DFT results

crystal & case & theory & remark & adsorption energy E_ads (negative = exothermic) [eV] \\
\hline
acetone adsorbed on amorphous HfO2 with 6.7 OH per nm² & adsorbed without dissociation, 0.84/nm² & HSE06-D3//r2SCAN+rVV10 & not checked against measurements; one small patch, and a learned potential made the glass; a bond of the surface opens & -1.11 \\